Calculated properties

Q: What does r2SCANh give for Br2 I1 Na1 (space group C2/m)?
A: The calculated energy band gap is 2.1 eV.

Q: What does rVV10 give for Ac1 Br1 Ge1 Mg1 (space group R-3m)?
A: The wavenumber of the lowest-lying optical phonon at the Brillouin zone centre (negative if imaginary) is 34.85 cm^-1.

Task: estimate the HSE06 result for WC-type MoP (under biaxial strain of -2% in the (11-20) plane).
Answer: wavenumber of the lowest-lying optical phonon at the Brillouin zone centre (negative if imaginary) 438.5 cm^-1

Task: estimate the r²SCAN result for As1 Ba1 Cd1 H1 (space group P4/nmm).
Answer: formation energy -0.8 eV atom⁻¹

Q: What does PBEsol give for 2H-ZnSe (+1.8% [11-20]/[1-100] shear strain)?
A: The calculated direct band gap is 1.244 eV.
When unstrained ZnSe (wurtzite, P63mc) is measured, the band gap is 2.8 eV (300 K, direct).

Task: estimate the DD-PBE0+SOC result for Ba1 O6 V2 (space group C2/m).
Answer: calculated direct band gap 5.687 eV

Task: estimate the HSE06 result for InGa3P3Sb (space group Pm).
Answer: calculated direct band gap 0.561 eV

Q: What does r²SCAN give for Ba1 Ir1 O6 Rh1 (space group P312) (uniaxial [0001] strain of -1%)?
A: The density of states N(E) averaged over approximately E_F ± 0.2 eV is 0.461 states/eV per atom, the ΔE vs. the undeformed cell is 0.377 meV atom⁻¹ and the applied uniaxial stress (σ > 0 for tension) is -0.778 GPa.

Task: estimate the r²SCAN result for RbMgSbI6 (space group P312) (at 4 GPa) (remark: without LO-TO splitting).
Answer: ω_max(Γ) 246 cm^-1

Q: What does vdW-DF3-opt2 give for Ga1 Hf2 Li1 (space group Fm-3m)?
A: The density of states N(E) averaged over approximately E_F ± 0.2 eV is 0.486 states/eV per atom and the mean Fermi velocity ⟨v_F⟩ is 3.405 10⁵ m/s.

Task: estimate the LDA result for ordered ScSe0.5S0.5 (space group R3m).
Answer: formation energy -2.0 eV atom⁻¹

Q: What does LDA give for B1 In3 N4 (space group P-43m) (remark: doubtful: it includes the strain energy of another functional's geometry)?
A: The formation energy is -0.2 eV atom⁻¹.

Q: What does PBEsol give for Ti1 V1 W6 (space group P4/mmm)?
A: The bulk modulus B_0 is 280 GPa.

Q: What does LDA+SOC give for Mn2B (space group I4/mcm) (on the lattice of Co2B)?
A: The calculated energy band gap is 0.0 eV.
Experimentally, unstrained Mn2B (phase not stated) has a band gap of 0 eV (a metal, no gap).

Q: What does r²SCAN give for La1 Na1 Se4 Sr2 (space group P2/m) (-1.5% biaxial strain in (001), no Poisson relaxation)?
A: The static dielectric constant is 12.

Q: What does PBEsol give for KRb2YI6 (space group R-3)?
A: The direction-averaged optical dielectric constant is 3.280, the directionally averaged long-wavelength refractive index is 1.811 and the extraordinary minus ordinary refractive index is 0.038.